First-principles data

Task: estimate the r²SCAN ΔSCF on r²SCAN+rVV10 geometries result for a C atom (in C3H9Si; bonded to 3 H and Si; one of 3 alike) of the adsorbed product of the step O-H* + SiMe3(NMe2) → O-SiMe3* + HNMe2 on hydroxylated m-ZrO₂(001) slab with 7.5 bridge-bonded OH per nm² of surface (areal coverage of 0.93 per square nanometer) (remark: its lab check passed, but had no case like this; the product may have lower forms).
Answer: C 1s BE (vs. E_vac of the adsorbate-free surface, one-point calibration to experiment) 288.93 eV